planar-constrained hexagonal h-AlN with 12.5% of the cations replaced by Mg and 12.5% by Sn, stress-free, one quasi-random Al36Mg6Sn6N48 cell by r²SCAN+rVV10 => effective CN of Al 4.4, average bond distance of Al to its bonded neighbors 1.951 Å, effective CN of Sn 4.7, average bond distance of Sn to its bonded neighbors 2.079 Å, effective CN of Mg 4.8, average bond distance of Mg to its bonded neighbors 2.095 Å
ion-pair production in the gas phase (e + W(CO)₅ → CO⁺ + W(CO)₄⁻ + e) by PBE0-D3(BJ)//ωB97X-D3(BJ) (remark: not checked against measurements) => thermodynamic threshold energy at 0 K 13.97 eV
wurtzite-structure GaN with 16.7% of its cation sites occupied by Lu, (0001) film at +2% biaxial strain, one quasi-random Ga40Lu8N48 cell, single domain by r²SCAN+rVV10 (remark: not checked against measurements) => elastic stiffness coefficient c11 (Voigt notation) 278 GPa, elastic stiffness coefficient c12 (Voigt notation) 115 GPa, elastic stiffness coefficient c13 (Voigt notation) 107 GPa, elastic stiffness coefficient c33 (Voigt notation) 261 GPa, elastic stiffness coefficient c44 (Voigt notation) 88 GPa
HF* → F* + H* on F-precovered Mo(110) (7.1 F atoms/nm²), 1.12 nm² cell by harmonic transition-state theory on optB88-vdW//rev-vdW-DF2 (remark: the same calculation in rev-vdW-DF2 missed its lab check on clean surfaces' barriers; any barrier to entering the layer is left out) => common logarithm of the reaction probability per surface collision from the gas phase at 300 °C, layer blocking not included -3.5